| Compound | Symmetry | System | Method | Remark | Isotropic ⁴⁷Ti hyperfine coupling a [MHz] |
|---|---|---|---|---|---|
| rutile TiO2 | P42/mnm | Al on Ti's site next to a vacancy of O, charge 0, spin 1/2, about C1 symmetry, nucleus: Ti with 6 O at 1.86 to 2.04 Å, 2.8 Å from the atom with the most spin | DD-PBE0 on HSE06 geometries | hardly checked against measurements for such a metal; much of the isotropic part may be the PAW potential's error; the orbital term is left out, and may be large | 7.37 |